DFT results

Calculations on ZrIr2 (space group Cmmm) (on the lattice of TiIr2) with DFT-PBEsol yield a density of states within about 0.2 eV of the Fermi level of 0.518 states/eV per atom.

With PET-OMAD-S (machine-learned potential), we obtain for RbIO3 (space group R3m) (remark: without LO-TO splitting) a highest zone-center phonon of 657 cm-1.

Calculations on Ge1 Pb1 Si4 (space group Imm2) with TASK yield an electron effective mass of 0.32 m_e.

Calculations on Ga7 N2 P5 (space group R3m) with r2SCAN+D4 yield a volume of 17 Å³/atom.

Calculations on B2 MnZn with DFT (LDA) yield a magnetic moment of 1.3 μB/atom.

With DFT (r2SCAN), we obtain for N3 V1 W2 (space group R32) a resistivity times mean free path, ρλ (along c) of 6.084 10⁻¹⁶ Ω m².

Calculations on Al1 Br5 H2 (space group P1) with r2SCAN+D3(BJ) yield an electron effective mass of 0.43 m_e.

Calculations on Nb5 Ni1 (space group Cmmm) ((001)-plane biaxial strain: +2%) with DFT (r2SCAN) yield a longest distance from Ni to its first shell of neighbours of 3.238 Å and a strain normal to the (001) plane of -1.970 %.

Calculations on wurtz-stannite MgCu$_2$SiSe$_4$ (under +4.5% shear between [010] and [100]) with DFT-PBEsol yield a lowest optical phonon at the zone centre (negative if imaginary) of 40.98 cm⁻¹.

Calculations on Ca2 Ge1 N4 Si1 (space group I-4) with MACE-MPA-0+D3(BJ) (machine-learned potential) yield a shear modulus (Hill average) of 62.43 GPa, a Young's modulus (Hill average) of 161.9 GPa, an elastic constant C11 of 317.8 GPa, an elastic constant C12 of 66.30 GPa, an elastic constant C13 of 99.93 GPa and an elastic constant C33 of 127.3 GPa.

With DFT (r2SCAN), we obtain for MoPt (space group P-6m2) a resistivity times mean free path, ρλ (in the basal plane) of 6.455 10⁻¹⁶ Ω m² and a resistivity times mean free path, ρλ (along c) of 6.562 10⁻¹⁶ Ω m².

Calculations on CaLa2SiO6 (space group R-3) with EV93 yield a calculated smallest direct gap of 4.085 eV.